DFT results

rev-vdW-DF2//r2SCAN+rVV10 gives the reaction MoO2Cl2 → MoO2Cl* + Cl* at a full inhibitor layer of CF3C2H4SH (bound by CF3C2H4SH → C3H4SF3* + ½ H2; 5.9 per nm²), less one molecule per cell, on clean molybdenum (110) surface (1.54 nm² periodic slab model) (remark: not checked against measurements; the reference layer relaxed to a lower form; the top may be a constrained point on the way into the layer; the top of the way in, as none of the reaction's own was located) a transition-state energy (relative to the separated reactants) of 0.42 eV.
optB88-vdW//r2SCAN+rVV10 predicts that the reaction N-H* + Ru(PhEt)(Et-chd) → N-Ru(PhEt)(Et-chd·H)* (Ru(PhEt)(Et-chd) = (1-ethyl-1,4-cyclohexadiene)(ethylbenzene)ruthenium) on amorphous Si3N4 with 4.3 F and 4.3 NH per nm² (1.16 nm² cell) (remark: r2SCAN+rVV10 missed its lab check on barriers; a lower path may exist; its edge-sharing tetrahedra may be unusually reactive; one patch of a glass that a learned potential made; the saddle may be that of another motion; the slab has a lower form) has a transition-state energy (relative to the separated reactants) of 0.36 eV.
r2SCAN+rVV10 gives the reaction [C8H20NSi]* + Ru(EtCp)2 → EtCp* + [C8H20NSi]Ru(EtCp)* (Ru(EtCp)2 = bis(ethylcyclopentadienyl)ruthenium) at a full inhibitor layer of butyl(dimethylamino)dimethylsilane (bound by SiMe2(nBu)(NMe2) → SiC8H20N* + ½ H2; 1.3 per nm²), less one molecule per cell, on bare Cu(111) (1.48 nm² cell) (remark: not checked against measurements; from a constrained structure, not a true saddle) a transition-state energy (relative to the separated reactants) of 3.78 eV and an activation barrier (from the adsorbed state) of 4.89 eV.
optB88-vdW//r2SCAN+rVV10 gives the reaction HfCl4 → HfCl4* (between the inhibitors) at a full inhibitor layer of pinacolborane (bound by HBpin + H* → BC6H12O2* + H2; 3.3 per nm²), less one molecule per cell, on amorphous HfO2 surface bearing 6.7 OH groups per nm² (1.19 nm² periodic slab model) (remark: not checked against measurements; one patch of a glass that a learned potential made; the top may be a constrained point on the way into the layer) a transition-state energy (relative to the separated reactants) of -0.62 eV and an activation barrier (from the adsorbed state) of 0.17 eV.
RPBE//r2SCAN+rVV10 predicts that the reaction Ru(chd)(CO)3 → Ru(chd)(CO)2* + CO (Ru(chd)(CO)3 = tricarbonyl(1,3-cyclohexadiene)ruthenium) on disordered RuO2 layer on Ru(0001), with 3.8 OH per nm² (a model of ruthenium's native oxide) (1.57 nm² cell) (remark: r2SCAN+rVV10 missed its lab check on barriers; a structure isn't fully relaxed; its electronic state is in doubt; one patch of a glass that a learned potential made; other bonds change too) has a transition-state energy (relative to the separated reactants) of 1.67 eV and a largest barrier from a minimum on the path itself of 1.02 eV.
optB88-vdW//r2SCAN+rVV10 predicts that the reaction MoO2Cl2 → MoO2Cl* + Cl* at a full inhibitor layer of isopropanol (bound by iPrOH → C3H7O* + ½ H2; 5.0 per nm²) on bare TiN(100) (1.78 nm² cell) (remark: not checked against measurements; the top may be a constrained point on the way into the layer) has a transition-state energy (relative to the separated reactants) of 0.00 eV and a shift of the transition-state energy by the inhibitor (inhibited less uninhibited surface, each at its best site) of 3.49 eV.
ωB97M-V//r2SCAN+rVV10 gives the reaction O-H* + Ru(tmm)(CO)3 → O-Ru(CO)3(tmm·H)* (Ru(tmm)(CO)3 = tricarbonyl(trimethylenemethane)ruthenium) at a full inhibitor layer of (tert-butyl)(dimethylamino)dimethylsilane (bound by SiMe2(tBu)(NMe2) + H* → SiC6H15* + C2H7N; 0.7 per nm²) on methylated amorphous SiO2 with 2.8 Si-CH3/nm² and 1.4 OH/nm² (model of SiOCH) (1.45 nm² periodic slab model) (remark: not checked against measurements; one patch of a glass that a learned potential made; the slab may have a lower form) a transition-state energy (relative to the separated reactants) of 1.33 eV, an activation barrier (from the adsorbed state) of 1.95 eV, a shift of the transition-state energy by the inhibitor (inhibited less uninhibited surface, each at its best site) of 0.70 eV and a reaction energy (from the separated reactants to the adsorbed products) of 0.13 eV.
r2SCAN+rVV10 predicts that the reaction [C4H9S]* + Ru(tmm)(CO)3 → [C4H9S]Ru(tmm)(CO)2* + CO (Ru(tmm)(CO)3 = tricarbonyl(trimethylenemethane)ruthenium) at a full inhibitor layer of butanethiol (bound by BuSH → C4H9S* + H*; 4.4 per nm²) on clean (010) surface of orthorhombic NiSi (Pnma, b < a and b < c) (1.13 nm² periodic slab model) (remark: not checked against measurements; a higher saddle may lie on the way; from a constrained structure, not a true saddle; the slab has a lower form) has a transition-state energy (relative to the separated reactants) of 2.19 eV and an activation barrier (from the adsorbed state) of 2.78 eV.